{"formula": "elementary step C2H5* + O* → CH3CH* + OH* on Mo(110)", "xc": "r²SCAN+rVV10//rev-vdW-DF2", "remark": "not checked against measurements", "reaction energy (each species adsorbed separately) [eV]": 0.79}
{"formula": "the gas-phase reaction Fe(acac)2 + H2O → Fe(OH)(acac) + Hacac", "case": "acac: acetylacetonato", "xc": "ωB97M(2)//PBE0-D3(BJ)", "remark": "not checked against measurements", "reaction enthalpy at 298 K [kJ/mol]": 101.7}
{"formula": "Rh", "sg": "Fm-3m", "case": "surface step with line direction [011] on the (100) plane, obtained from the unreconstructed stepped (7 -1 1) surface with single-layer steps and 9.3 Å terraces", "xc": "r²SCAN+rVV10 on rescaled PBEsol geometries", "remark": "such dipoles came out smaller than the few measured ones", "step dipole moment per period (positive if it lowers the work function) [D]": 0.112}
{"formula": "CF4 adsorbed on Ir(211)", "xc": "rev-vdW-DF2", "F-C bond length within the adsorbate [Å]": 1.34}